DFT results

When ordered Ca3Sn0.5Ge0.5O (Fm-3m, cubic) is calculated with PBE+D2 (remark: doubtful: it includes the strain energy of another functional's geometry), the energy of mixing ΔE_mix (reference states: Ca3SnO and Ca3GeO, both in space group Pm-3m) is 6.337 meV atom⁻¹.